Computed values

r²SCAN+rVV10 predicts that one N2 molecule in low-density amorphous SiO2 (single-cell bottleneck, center-to-nearest-atom distance 2.66 Å in the pristine glass, closest approach 2.74 Å between N and O, evaluated at the transition state) (remark: the glass is a bond-switching model; what the saddle joins is unconfirmed; the barrier is only a lower bound for its path; one of the path's saddles is unconfirmed, so the barrier may be too low) has a largest harmonic wavenumber of the guest species with the host immobilized of 2460 cm⁻¹, a harmonic vibrational frequency of the guest's 2nd highest mode with the glass atoms frozen of 180 cm⁻¹, a 3rd highest harmonic frequency from the guest-only partial Hessian of 140 cm⁻¹, a rigid-host harmonic frequency ω of guest mode 4 (in descending order of frequency) of 70 cm⁻¹ and a rigid-host harmonic frequency ω of guest mode 5 (in descending order of frequency) of 60 cm⁻¹. r²SCAN+rVV10 predicts that one H2O molecule in porous carbon-doped oxide (SiCOH) with a methyl-to-silicon ratio of 2:3 (Si27C18O45H54 supercell) (most stable site in a single supercell, center 2.37 Å from the nearest unperturbed host atom, shortest guest–host distance d(H–O) = 2.02 Å, static) (remark: the glass is a bond-switching model) has a largest harmonic wavenumber of the guest species with the host immobilized of 3810 cm⁻¹, a harmonic vibrational frequency of the guest's 2nd highest mode with the glass atoms frozen of 3700 cm⁻¹, a 3rd highest harmonic frequency from the guest-only partial Hessian of 1620 cm⁻¹, a rigid-host harmonic frequency ω of guest mode 4 (in descending order of frequency) of 460 cm⁻¹, a rigid-host harmonic frequency ω of guest mode 5 (in descending order of frequency) of 370 cm⁻¹ and a rigid-host harmonic frequency ω of guest mode 6 (in descending order of frequency) of 320 cm⁻¹.